When SnZn2SiN4 (Pmn21) is calculated with HSE, the cell volume per atom is 12 Å3/atom.